Computed values

* Ag4AuSnBi2 in P-4m2: GGA-PBEsol density of electronic states g(E) within roughly 0.4 eV on either side of the Fermi level 0.353 states/eV per atom
* Hg3Zn2Se2Te3 in Cm: Stillinger-Weber (force field) Voigt–Reuss–Hill shear modulus 18.75 GPa, Hill Young's modulus EH 50.26 GPa, Poisson's ratio (Hill) 0.340, polycrystalline longitudinal elastic wave velocity vl 3.256 km/s, transverse acoustic velocity vT in polycrystalline form 1.602 km/s, elastic Debye temperature θD 174.4 K